First-principles data

Within DFT-r2SCAN, tetragonal Co$_{2}$CrGe [P4/mmm, tetragonal] is found to have a net magnetic moment μ of 1.0 Bohr magnetons per atom.
Within DFT-PBEsol, tetragonal TaFeLaBaO$_{6}$ [I$\bar{4}$, tetragonal] (under uniaxial strain of -2.4% in the [100] direction, other dimensions fixed) is found to have a net magnetic moment μ of 0.4 Bohr magnetons per atom.
Cs2CrClBr5 [I4mm] (spins ferromagnetic) was studied in DFT-HSE06, where its net magnetic moment μ equals 0.2 Bohr magnetons per atom.
Within DFT-HSE06, monoclinic V$_{3}$MgO$_{8}$ [C2/m, monoclinic] is found to have a net magnetic moment μ of 0.1 Bohr magnetons per atom.